* a-InGaZnO$_4$ (cooling rate 270 K/ps), Ga atom (bonded to 5 O; 3.39 Å from the defect) at interstitial H (charge -1; as H on metal; nearest metals Ga at 1.6 Å, Zn at 2.3 Å, Zn at 2.5 Å, In at 3.1 Å and Ga at 3.1 Å): LAK on r2SCAN geometries (remark: such values missed their lab check; a learned potential made the glass; usually not the lowest form at this charge) ⁷¹Ga quadrupolar coupling constant C_Q -17.2 MHz
* SiClF(a) → SiF(a) + Cl(a) on the Si-terminated (112) face of the tetragonal polymorph of WSi$_2$: harmonic transition-state theory on RPBE//rev-vdW-DF2 (remark: the surface itself rearranges) log10 of the reverse rate constant in s⁻¹ at 300 °C, per site at unit coverages 7.3
* the reaction WHO2Cl* → WO2Cl* + H* on W(110): RPBE//rev-vdW-DF2 (remark: the top lies below the separated reactants or products) activation energy from the adsorbed reactant -0.10 eV
* 3C-SiC (F-43m), Sn on C's site, neutral, 1e20 defects/cm³: PBEsol (partly with r2SCAN force constants) + T-matrix and Boltzmann transport (remark: the same calculation in r2SCAN missed its lab check) average inverse relaxation time for phonon-defect scattering at 2 THz (force-constant change ΔK only) 0.13 ns⁻¹, average inverse relaxation time for phonon-defect scattering at 3 THz (force-constant change ΔK only) 0.76 ns⁻¹, average inverse relaxation time for phonon-defect scattering at 4 THz (force-constant change ΔK only) 3.3 ns⁻¹, average inverse relaxation time for phonon-defect scattering at 6 THz (force-constant change ΔK only) 58 ns⁻¹, average inverse relaxation time for phonon-defect scattering at 8 THz (force-constant change ΔK only) 180 ns⁻¹, average inverse relaxation time for phonon-defect scattering at 12 THz (force-constant change ΔK only) 100 ns⁻¹
* a-InGaZnO (In:Ga:Zn = 1:2:1), O atom (bonded to 2 In and 1 Ga; 2.92 Å from the defect) at interstitial H (charge -1; as H on metal; nearest metals Ga at 1.6 Å, Ga at 2.4 Å, Ga at 2.7 Å, Ga at 2.8 Å and Zn at 3.4 Å): r²SCAN (remark: not checked against measurements; a learned potential made the glass; usually not the lowest form at this charge; without the cell's charged background, about 0.2 eV higher per unit of positive charge; with the core hole its sign may differ) initial-state chemical shift of the O 1s binding energy from its mean in the defect-free film -0.07 eV, initial-state O 1s core-level binding energy shift relative to the same atom in the defect-free structure -0.54 eV
* +2 charged peroxide defect (self-trapped holes) in amorphous indium gallium zinc oxide (In:Ga:Zn = 3:2:1), on atoms within a few Å of an O site at the top of the valence band, originally bonded to Ga at 2.01 Å, In at 2.12 Å, In at 2.12 Å, Zn at 2.15 Å: DD-PBE0 (remark: a learned potential made the glass; not checked against measurements, and a related check on crystals missed; one site in one model) (2+/0) thermodynamic transition level below the conduction band edge 2.09 eV, (2+/0) thermodynamic transition level above the valence band edge 1.17 eV
* porous methylated silica glass (SiCOH) containing two CH3 groups per three Si (modeled by Si$_{27}$C$_{18}$O$_{45}$H$_{54}$), one He atom, single-cell bottleneck, center-to-nearest-atom distance 2.55 Å in the pristine glass, closest approach 2.63 Å between He and H: PBE0-D3(BJ) on r2SCAN+rVV10 geometries (remark: not checked against measurements; the glass is a bond-switching model) activation energy for permeation, from the gas phase to the top of the easiest path through the glass -0.02 eV, diffusion energy barrier ΔE$_{diff}$ (top of the easiest pathway through the glass, with the lowest-energy site as zero) 0.01 eV
* α-quartz SiO2 (P3221), As on Si's site next to interstitial H, net spin 1 μB at charge +1 and 0 μB at charge 0, in a metastable form at charge 0: DD-r2SCAN (remark: one charge is never the lowest (negative U)) generalized coordinate change ΔQ, charge states +1/0 5.47 amu^½ Å, largest shift in atomic position between the relaxed +1 and 0 charge states 0.57 angstrom
* Zr$_2$Ga (I4/mcm), r2SCAN-relaxed structure: r²SCAN a-axis ρ₀λ figure of merit in the constant-mean-free-path approximation 14.8 ×10⁻¹⁶ Ω m², ρ₀λ product along c (constant mean free path approximation) 9.20 ×10⁻¹⁶ Ω m², constant-mean-free-path ρλ (harmonic mean over the three principal axes) 12.3 ×10⁻¹⁶ Ω m²
* amorphous indium zinc oxide with an atomic In:Zn ratio of 5:1, O atom (bonded to 3 In and 1 Zn; 2.87 Å from the defect) at interstitial H (charge +1; as a hydroxyl; nearest metals Zn at 2.2 Å, In at 2.5 Å, In at 2.5 Å, Zn at 2.7 Å and In at 2.8 Å): r²SCAN (remark: such values missed their lab check; a learned potential made the glass) ¹⁷O quadrupole coupling constant (C_Q) -1.65 MHz, asymmetry parameter of the nuclear quadrupole interaction 0.44
* gaseous La(iPrCp), name: (isopropylcyclopentadienyl)lanthanum: B2GP-PLYP-D3(BJ)//ωB97X-D3(BJ) (remark: not checked against measurements; a ground state's spin is unsure) adiabatic ionization energy (rearranged cation) 4.55 eV
* clean Cu$_2$O(111), ordered monolayer of the thiol C4H10S (R-SH → RS* + H*, R = butyl, H* on a surface anion), coverage 4.84 molecules nm⁻², 3 per surface cell: optB88-vdW on rev-vdW-DF2 geometries (remark: this kind of calculation missed its lab check; such changes were mostly too negative; a non-stoichiometric surface may be more stable; the molecules pull a cation off the surface, and may etch it) surface-dipole contribution to the work function change on coating (vacuum-level step, no band bending) -1.07 eV
* aqueous Si-Si bond oxidation reaction Si(OH)$_3$-SiH$_3$ + H$_2$O$_2$ (cluster model of silicon), no further explicit waters, etchant at 1 mol/L, an alternative to the lowest path found, one-step oxidation: LC-ωPBE-D3(BJ)/SMD//B3LYP-D4 (remark: this method missed its lab check; a closed shell was kept, though an open one is lower) effective activation Gibbs energy at 25 °C (maximum rise above the lowest preceding minimum, reactants included) 186.5 kJ mol⁻¹
* A-type lanthanum oxide, manganese replacing lanthanum, net magnetization 1 μB (q = +3), 2 μB (q = +2): HISS (remark: the spin is unsure; may be a broken-symmetry spin state) generalized coordinate change ΔQ, charge states +3/+2 3.60 amu^½ Å, largest shift in atomic position between the relaxed +3 and +2 charge states 0.24 angstrom
* •Ge≡Ge3 defect near the GeO$_2$/Ge(001) interface, 1.5 Å into the Ge from interface 2, total charge +1, reaction: Ge-H → bare Ge + H in a nearby bond: r²SCAN (remark: one path at one site in one model; more than one step, with one saddle converged; the products have a lower arrangement; a carrier stays in the bands, so the reacting atoms have another charge; not checked against measurements) reverse energy barrier 0.49 eV
* gaseous C2F5CN⁻, doublet, much stretched, anion of: pentafluoropropionitrile: ωB97X-D3(BJ) Hirshfeld q$_{min}$(F) -0.46 e, most positive fluorine Hirshfeld atomic charge -0.09 e, Hirshfeld q$_{min}$(C) -0.03 e, most positive carbon Hirshfeld atomic charge 0.18 e, Hirshfeld charge q(N) -0.30 e, lowest Hirshfeld spin population on a single F atom 0.01
* the reaction Ru(PhEt)(chd)* → Ru(cyclo[CH2CHCHCHCHCH])(PhEt)* + H* on Ru(0001) precovered with 7.5 O per nm², 1.59 nm² cell, PhEt: ethylbenzene, chd: 1,3-cyclohexadiene: rev-vdW-DF2 carbon-hydrogen distance in the activated complex (bond being broken) 1.51 angstrom, absolute value of the transition-state imaginary frequency, frozen slab 692 cm⁻¹, total net Bader charge of the adsorbed species in the TS geometry 0.64 e, E$_{ZPE}$(TS) − E$_{ZPE}$(IS) -0.06 eV
* a-InGaZnO (In:Ga:Zn = 5:1:3), H atom (neighbours In at 1.78 Å (which has 5 O), Zn at 1.86 Å (4 O); nearest O at 2.48 and 2.55 Å) at interstitial H (charge -1; as H on metal; nearest metals In at 1.8 Å, Zn at 1.9 Å, In at 2.7 Å, Zn at 2.8 Å and Zn at 3.6 Å): r²SCAN (remark: such values missed their lab check, which had only other elements; a learned potential made the glass; usually not the lowest form at this charge) nuclear quadrupole coupling constant C_Q of ²H 0.047 MHz, asymmetry parameter of the nuclear quadrupole interaction 0.57
* gaseous Nb(SH)2, name: bis(sulfanyl)niobium: PBE0-D3(BJ)//ωB97X-D3(BJ) (remark: not checked against measurements; a ground state's spin is unsure) AEA 1.49 eV, first VDE of the corresponding monoanion 1.92 eV
* CH$_2$OH* on Co/Si-terminated CoSi$_2$(110): rev-vdW-DF2 (remark: this method missed its lab check) E$_f$ [CH$_4$(g)/H$_2$O(g)/H$_2$(g) reference] 0.80 eV
* C54 TiSi2(001) under a thin melt-quenched Si3N4 layer, layer of 49 atoms per nm², mean of 2 samples, 157 Å² surface cell, with a the shortest axis and c the longest: LAK + Boltzmann transport (remark: the same calculation in r2SCAN missed its lab check on pure metals; a learned potential made the layer; the bare face reconstructs in this cell) non-specularity 1 − p of electron scattering (0 if specular) 0.809, direction-averaged (ρ − ρ$_{bulk}$)·d per surface of a thick film 13.24 μΩ cm nm, resistivity size-effect coefficient per surface, Δρ × t, thick-film limit, transport along [100] 14.62 μΩ cm nm, resistivity size-effect coefficient per surface, Δρ × t, thick-film limit, transport along [010] 11.84 μΩ cm nm
* gaseous Ta(NtBu)Br3, name: tribromo(tert-butylimido)tantalum: binary-encounter-Bethe (BEB) theory on Hartree-Fock orbitals with an ωB97M-V threshold (remark: not checked against measurements; Hartree-Fock's electronic state may differ from DFT's) total EI cross section (70 eV) 27.3 Å², total EI cross section (100 eV) 26.2 Å², total EI cross section (200 eV) 20.4 Å², total EI cross section (500 eV) 11.8 Å², total EI cross section (1000 eV) 7.10 Å²
* the gas-phase dissociative electron attachment e⁻ + Ta(tBu)Cl4 → TaCl4 + tBu⁻: PBE0-D3(BJ)//ωB97X-D3(BJ) (remark: not checked against measurements) E$_{th}$ (thermochemical, 0 K) 2.04 eV
* amorphous In-Ga-Zn oxide (In:Ga:Zn = 5:1:6), In atom (neighbours O at 2.06, 2.15, 2.18 and 2.32 Å; H at 1.81 Å; nearest metal Zn at 3.10 Å; 1.81 Å from the defect) at an O vacancy holding one H (charge -1; as H on metal; the missing O was bonded to 3 In; nearest metals In at 1.9 Å, In at 2.2 Å, In at 2.4 Å, In at 2.5 Å and Ga at 3.6 Å): HSE06 on r2SCAN geometries (remark: such values missed their lab check, which had only other elements; a learned potential made the glass; it may ionize in a larger cell; metals trap two of the electrons, and in HSE06 such forms are almost never as stable as charge +1; includes a lasting rearrangement of the glass) ¹¹⁵In C_Q -199 MHz, asymmetry parameter of the nuclear quadrupole interaction 0.86
* SiH2(NHtBu)2 adsorbed on bare cubic TaN(100), distorted, undissociated, 0.65 molecules/nm²: rev-vdW-DF2 (remark: the same calculation in r2SCAN+rVV10 missed its lab check; the thin slab distorts; the surface is metastable, as it has a lower form) adsorption energy E$_{ads}$ (negative = exothermic) -2.57 eV
* the gas-phase dissociative ionization e⁻ + GaCl3(py) → GaCl3 + pyridine⁺ + 2 e⁻, py: pyridine: r2SCAN-D4//ωB97X-D3(BJ) (remark: not checked against measurements) E$_{th}$ (thermochemical, 0 K) 10.33 eV
* unsupported (001) nanosheet comprising 3 cationic layers of t-HfO$_2$ (P42/nmc), orientation given in the axes of a 3.6 × 3.6 × 5.2 Å cell, both faces clean, constrained to its original symmetry: r2SCAN on r2SCAN+rVV10 geometries (remark: not checked against measurements) bulk energy of the parent phase with respect to monoclinic P21/c bulk 147.5 meV per cation
* gas-phase ion-pair formation e⁻ + RhCp(NCMe) → RhCp⁻ + MeCN⁺ + e⁻, NCMe: acetonitrile: ωB97M-V//ωB97X-D3(BJ) (remark: not checked against measurements) E$_{th}$ (thermochemical, 0 K) 12.34 eV
* sapphire (alumina), gold interstitial defect, total spin moment of 0 μB in the +1 charge state and 1 μB in the 0 charge state, with a metastable structure in the 0 charge state: HISS (remark: one charge is never the lowest (negative U); it has rearranged away from the named sites; from an extrapolated curve; such values missed their lab check) relaxation energy in charge state 0, from the equilibrium geometry of charge state +1 1.50 eV, Huang–Rhys factor in charge state 0, starting from the geometry of charge state +1 39
* Si vacancy near the Si$_3$N$_4$/Si(001) interface, 1.1 Å on the Si side of interface 2, site with 2 N and 2 Si bonded neighbours: TASK (remark: one site in one model; includes a wider rearrangement of the stack; not converged with the cell's size; the same calculation in HSE06 missed its lab check) spacing of the (q/q−1) and (q+1/q) charge transition levels, U_eff = ε(q/q−1) − ε(q+1/q), at q = +1 -2.31 eV, spacing of the (q/q−1) and (q+1/q) charge transition levels, U_eff = ε(q/q−1) − ε(q+1/q), at q = 0 0.94 eV
* gaseous TaMe3⁻, doublet, anion of: trimethyltantalum: PBE0-D3(BJ)//ωB97X-D3(BJ) (remark: a ground state's spin is unsure) electronic energy difference E(quartet) − E(doublet) -0.04 eV
* β-silicon nitride, magnesium replacing silicon next to a missing nitrogen atom, 3-coordinate N site, mean N–Si bond length 1.73 Å, spin-only moments 1 μB (charge 0) and 0 μB (charge -1): HISS (remark: one charge is never the lowest (negative U); this method missed its lab check) (0/-) thermodynamic transition level above the valence band edge 1.56 eV, (0/-) thermodynamic transition level below the conduction band edge 5.06 eV